HfWO5 in Pm, no. 6, +3% isotropic strain within the (100) plane
functional: GGA-PBEsol
a-axis lattice constant: 3.841 Å
cell parameter along the b axis: 3.909 Å
c-axis lattice parameter: 6.758 Å
density: 7.410 g cm⁻³
average nearest-neighbor distance ⟨dNN⟩: 1.916 Å
min. W–1NN distance: 1.790 Å

Mg3RuC4 in Immm, no. 71
functional: GGA-PBEsol
remark: without LO-TO splitting
highest-frequency Γ mode without LO–TO splitting: 1423 cm-1

TiCoCu2 in P4mm, no. 99, +0.5% isotropic strain within the (001) plane
functional: r²SCAN
remark: doubtful: it includes the strain energy of another functional's geometry
total energy per atom referenced to zero strain: -0.719 meV per atom

TiAg in Pm-3m, on the lattice of LuAg
functional: GGA-PBE
bulk modulus B: 21 GPa